CaSrTa2O6 [P4/mmm]; DFT (PBEsol); elastic stiffness c33: 420.9 GPa; elastic stiffness c44: 35.15 GPa; VRH Poisson's ratio: 0.342; longitudinal sound speed in the polycrystalline material: 6.227 km/s; isotropic aggregate VS: 3.051 km/s; Debye temperature ΘD from the average sound velocity: 436.1 K
Sr2SnNbO6 [P4/mmm]; DFT (PBE); elastic stiffness c33: 242.5 GPa; elastic stiffness c44: 61.56 GPa; VRH Poisson's ratio: 0.228; longitudinal sound speed in the polycrystalline material: 6.025 km/s; isotropic aggregate VS: 3.576 km/s; Debye temperature ΘD from the average sound velocity: 490.4 K
Cu2InGaO4 [P-3m1]; r2SCAN+D3(BJ); elastic stiffness c33: 439.5 GPa; elastic stiffness c44: 23.18 GPa; VRH Poisson's ratio: 0.364; longitudinal sound speed in the polycrystalline material: 5.831 km/s; isotropic aggregate VS: 2.700 km/s; Debye temperature ΘD from the average sound velocity: 394.0 K
ZrS2 [P-3m1]; PBE+D3(BJ); elastic stiffness c33: 45.66 GPa; elastic stiffness c44: 12.50 GPa; VRH Poisson's ratio: 0.214